Q: What does PBEsol give for a (110) film of Fe4Ge (about 9 Å thick)?
A: The unit-cell parameter a is 2.958 angstrom, the unit-cell edge length b is 8.748 angstrom, the ⟨dNN⟩ is 2.401 angstrom and the thickness excluding van der Waals radii is 7.777 angstrom.

Q: What does PET-OMat-S (machine-learned potential) give for Cd replacing In in InPd₂Np₂ [P4/mbm] (1 in 6) (remark: not the ground state)?
A: The substitution energy is 0.4 eV.

Q: What does PBEsol give for a slab cut parallel to the (110) plane of Mn₂NbTa₃ (about 9 Å thick ({110} on the underlying cubic axes), with Co for the outermost Mn)?
A: The E_vac − EF is 4.4 eV.

Task: estimate the HSE06 result for a (101̄0)-oriented CoRu₅ surface [R32] (6.6 Å film) (remark: doubtful).
Answer: E_vac − EF 4.4 eV

Task: estimate the PBEsol result for a neutral Ti vacancy in Al₅Co₄Ti [P4/mmm] (40-atom cell).
Answer: mean outward relaxation of the nearest neighbours around the defect -0.026 angstrom and maximum host-atom displacement 0.051 angstrom

Task: estimate the EAM (force field) result for a (001)-oriented Al₂CuAu₆ surface [Fmmm] (6.2 Å film).
Answer: surface energy 1.0 J/m²

Task: estimate the PBEsol result for VNb₂TaC₂ [P3m1].
Answer: Hill shear modulus 94.38 GPa, isotropic Young's modulus in the Voigt–Reuss–Hill (VRH) scheme 250.1 GPa, elastic stiffness constant C11 447.1 GPa, elastic stiffness constant C12 145.2 GPa, elastic stiffness constant C13 131.1 GPa and elastic stiffness constant C33 435.0 GPa

Task: estimate the r²SCAN+SOC result for a (110)-oriented PtRhScMg surface [F4̄3m] (8.9 Å film) (remark: doubtful: it includes the strain energy of another functional's geometry).
Answer: surface energy 1.6 J/m²

Task: estimate the HSE06+D3(BJ) result for Sb replacing S in 1T-PtS₂ (1 in 18) (remark: doubtful).
Answer: total spin moment per cell 0.000 μ_B and maximum local spin moment 0.000 μ_B

Task: estimate the PBEsol+DMFT result for inverse Heusler GaFe₂Cr.
Answer: largest local d moment surviving at long times in the paramagnet 2.269 μ_B and maximum short-time (τ = 0) d-shell moment 2.737 μ_B

Q: What does PBEsol give for AgFeZr2F11 [C2/m]?
A: The computed largest gap near EF is 1.806 eV and the computed HOMO-LUMO energy gap ΔEHL is 0.185 eV.

Task: estimate the r2SCAN result for the (001) surface of CuPtBiS3 [P212121] (12.5 Å film).
Answer: E_vac − E_CBM 4.3 eV